one Se atom on free-standing graphene with a six-atom hole (one ring), atom at the site where it lands | RPBE-D3(0) on r²SCAN+rVV10 geometries | size of the largest atomic moment that opposes the main one (in its PAW sphere) 0.52 μB | size of the largest atomic moment (in its PAW sphere) 0.52 μB
one H atom on free-standing graphene with a six-atom hole (one ring), atom at the site where it lands | r²SCAN+rVV10 | size of the largest atomic moment that opposes the main one (in its PAW sphere) 0.58 μB | size of the largest atomic moment (in its PAW sphere) 0.58 μB
single Cl atom on freestanding 1L h-BN with one V_B defect, atom at the site where it lands | HSE06-D3(BJ) on r²SCAN+rVV10 geometries | size of the largest atomic moment that opposes the main one (in its PAW sphere) 0.62 μB | size of the largest atomic moment (in its PAW sphere) 0.62 μB | calculated Γ-point band gap (71-atom sheet supercell) 2.76 eV
one Ar atom on free-standing graphene with a six-atom hole (one ring), permeation TS | rev-vdW-DF2 on r²SCAN+rVV10 geometries | size of the largest atomic moment that opposes the main one (in its PAW sphere) 0.54 μB | size of the largest atomic moment (in its PAW sphere) 0.54 μB
single F atom on freestanding 1L h-BN with one V_B defect, permeation TS | rev-vdW-DF2 on r²SCAN+rVV10 geometries | size of the largest atomic moment that opposes the main one (in its PAW sphere) 0.58 μB | size of the largest atomic moment (in its PAW sphere) 0.58 μB
one Br atom on free-standing monolayer h-BN with a single B vacancy, where it lands | r²SCAN+rVV10 | size of the largest atomic moment that opposes the main one (in its PAW sphere) 0.60 μB | size of the largest atomic moment (in its PAW sphere) 0.60 μB